formula	symmetry	system	functional	remark	result
MoRu₁₁	R32	+1% uniaxial strain along [1-100]	PET-OMAD-S (machine-learned potential)	-	strain-induced change in total energy 1.872 meV per atom; uniaxial tensile stress (negative in compression) 4.421 GPa
Pb₂HfTiO₆	Amm2	-	revPBE	doubtful: it includes the strain energy of another functional's geometry	formation energy -2.23 eV atom⁻¹